TiC (Fm3̄m, #225), vacancy-mediated Sb diffusion, substitutional on the C site, paired with a C vacancy, chemical potentials limited by the elemental phases or spontaneous vacancy formation, competing compounds neglected | RPBE on r2SCAN geometries (remark: the same calculation in r2SCAN missed its lab check; diffusion in real samples may be far faster) | activation energy of diffusion with equilibrium vacancies, Ti-rich 2.50 eV | activation energy of diffusion with equilibrium vacancies, C-rich 3.00 eV
non-crystalline In–Ga–Zn oxide with [In]:[Ga]:[Zn] = 1:4:1, O atom (bonded to 1 In and 3 Ga; 3.34 Å from the defect) at an O vacancy holding one H (charge -1; as H on metal; the missing O was bonded to 1 In and 2 Ga; nearest metals In at 1.8 Å, Ga at 1.8 Å, Ga at 2.4 Å, Ga at 3.2 Å and Ga at 3.3 Å) | r2SCAN (remark: not checked against measurements; a learned potential made the glass; metals trap two of the electrons, and in HSE06 such forms are almost never as stable as charge +1; without the cell's charged background, about 0.2 eV higher per unit of positive charge; with the core hole its sign may differ) | O 1s XPS binding energy shift (initial-state approximation) referenced to the mean of all O sites in the defect-free film 0.35 eV | change in the atom's initial-state O 1s binding energy on introducing the defect -0.15 eV
bridged organosilica glass (SiCOH) with 25% CH₂ and 75% O bridges (simulated as Si₃₂C₁₆O₄₈H₃₂), reaction Si-O + CH3OH → Si-OCH3 + H-O of one molecule with one Si-O bond, for a single site chosen for its low-energy product, bond length 1.64 Å, the Si under attack bound to 3 O and 1 C and the departing O to 2 Si at 135° to that bond | r2SCAN+rVV10 (remark: not checked against measurements; the glass is a bond-switching model) | insertion energy of the intact molecule from the gas phase to a site beside the bond in the empty glass -0.48 eV
(010)-oriented β-Ga₂O₃ with a hydroxylated surface (terminal OH: 5.8 × 10¹⁴ cm⁻², bridging OH: 5.8 × 10¹⁴ cm⁻²), N atom (in C9H17N2Zr; bonded to 2 C and Zr) of the adsorbed product of the step O-H* + ZrCp(NMe2)3 → O-Zr(C5H5)(NMe2)2* + HNMe2, surface concentration Γ = 0.73 nm⁻² | r2SCAN on r2SCAN+rVV10 geometries (remark: the product may have lower forms) | Bader charge on N in the ground state -1.26 e | Bader charge on N in the core-hole state, including the charge of the hole -1.20 e | ΔN_Bader of the adsorbate (core-hole state minus ground state, overestimates charge transfer) 0.17
non-crystalline In–Ga–Zn oxide with [In]:[Ga]:[Zn] = 2:1:2, H on metal at interstitial H (charge -1) | LAK on r2SCAN geometries (remark: such values missed their lab check, which had only other elements; a learned potential made the glass; some sites aren't minima in HSE06; some sites include a lasting rearrangement of the glass; most sites probably have a lower form) | mean magnitude of the ²H quadrupolar coupling constant C_Q over 28 sites 0.059 MHz | unsigned quadrupolar coupling C_Q of the ²H nucleus, lowest value among 28 sites 0.037 MHz | ²H quadrupole coupling e²qQ/h (C_Q), largest magnitude among 28 sites 0.087 MHz | 1σ width of the distribution of ²H quadrupolar coupling (C_Q) magnitudes over 28 sites 0.015 MHz | mean absolute value of C_Q(H-2) over the 3 sites bonded to 2 Ga 0.071 MHz | mean absolute value of C_Q(H-2) over the 5 sites bonded to 2 In 0.048 MHz
a bilayer of WSSe (Se-W-S from the bottom) on WSSe (S-W-Se from the bottom) in AbA AbA stacking, under a vertical pressure of 1 GPa, sites lettered from the bottom, anions in capitals | r2SCAN+rVV10 (remark: not checked against measurements) | enthalpy relative to AbA BcB stacking 92.73 meV per unit cell | vertical distance between the nearest atomic planes of adjacent layers 3.731 Å
Fe adatom on Ni(100) | RPBE | shortest distance to an Ni atom at the most stable adsorption site 2.34 Å | vertical distance above the outermost atom of the clean surface, at the minimum-energy site 1.54 Å | Bader charge in the most favourable adsorption site 0.31 e | absolute Hirshfeld spin moment of the adatom at its most stable site 3.28 Bohr magnetons
alpha-GaN, Fe_{Ga}-Zn_{Ga} pair, charge 0, spin 2, about C1 symmetry, nucleus: Ga with 4 N at 1.94 to 1.97 Å, 3.21 Å from the atom with the most spin | r2SCAN on HSE06 geometries (remark: the isotropic part lacks core polarization; in a test radical the isotropic part was over 25% off the all-electron value) | ⁶⁹Ga isotropic hyperfine coupling 14.3 MHz | b(⁶⁹Ga) (axial hf term, A∥ = a + 2b) 1.43 MHz
reaction Rh(C2H4)2(acac)* → Rh(C2H4)2* + acac* on Rh(111) precovered with 10.2 Si per nm², 1.57 nm² cell, acac: acetylacetonate | harmonic transition-state theory on r2SCAN+rVV10//rev-vdW-DF2 (remark: the same calculation in rev-vdW-DF2 missed its lab check on clean surfaces' barriers; the saddle has no imaginary mode on a rigid slab; the surface itself rearranges; the slab's lower magnetic state isn't used; may be too fast, as any rise to the separated fragments isn't counted) | log10 of the reaction probability per gas-surface collision at 300 °C 0.0
HF-induced splitting of Sn(OH)-OSnOH (SnO model cluster) at its Sn–O bond with H₃O⁺ as co-reactant under aqueous conditions, route starting with metal binding of the new group, in 1 M pre-associated etchant with 3 extra explicit solvent waters | r2SCAN-D4/SMD//B3LYP-D4 (remark: this method missed its lab check; no saddle was found, so a constrained structure stands in for it; includes the metal's uptake of water; the metal may hold too few waters; forms with a further bridge, which can be much lower, were left out) | G(TS2) − G(separated reactants) for the Sn–O bond-breaking step at 25 °C -122.7 kJ mol⁻¹
Mg/ZrN(100) (single adatom, bare surface) | r2SCAN+rVV10 (remark: the program warned about an electronic state) | shortest distance to an N atom at the most stable adsorption site 2.18 Å | vertical distance above the outermost atom of the clean surface, at the minimum-energy site 2.13 Å | Bader charge in the most favourable adsorption site 0.36 e | absolute Hirshfeld spin moment of the adatom at its most stable site 0.00 Bohr magnetons
RuAl (Pm3̄m, #221), Nb_{Al} defect | optB86b-vdW on r2SCAN geometries (remark: not checked against measurements) | Nb impurity formation energy, referenced to bulk Nb and bulk Al -0.14 eV
Si₂CN₄ (Aea2, #41), Arᵢ defect | DD-RSH-CAM (remark: the carriers may be the host's own; a lower state may be missing; a charge may not be stable; this method missed its lab check) | charge-state transition level (0/-2) referenced to the VBM 5.84 eV | charge-state transition level (0/-2) under the CBM 1.62 eV | charge-state transition level (-2/-4) referenced to the VBM 6.63 eV | charge-state transition level (-2/-4) under the CBM 0.83 eV
bilayer of BiTeCl (Cl-Bi-Te from the bottom) on BiTeCl (Te-Bi-Cl from the bottom) midway between AbC AbC and AbC BcA stacking, site order: bottom to top, uppercase = anion | rev-vdW-DF2 (remark: not checked against measurements; sensitive to the choice of valence shells) | relative energy with respect to AbC AbC stacking 21.20 meV per unit cell | vertical distance between the nearest atomic planes of adjacent layers 2.878 Å
zincblende SiGe, Zn_{Si} defect, an ordered alloy, charge 0, spin 1, about C3v symmetry, nucleus: Ge with 4 Si at 2.40 to 2.41 Å, 3.91 Å from the atom with the most spin, mean of 6 alike | HSE06 (remark: probably depends on the cell's size; the isotropic part lacks core polarization) | ⁷³Ge Fermi contact hyperfine interaction -1.04 MHz | b(⁷³Ge) (hyperfine tensor with A∥ = a + 2b) -0.96 MHz
cubic GaSb, Pdᵢ defect, using elemental reference phases for the atomic chemical potentials | HSE06 (remark: an unsure finite-size correction; a lower state may be missing; a hybrid suits this metal reservoir poorly; not checked against measurements) | midgap formation energy 0.23 eV | equilibrium charge state for a mid-gap Fermi level 0.00 e | formation energy at the VBM for charge state 0 0.23 eV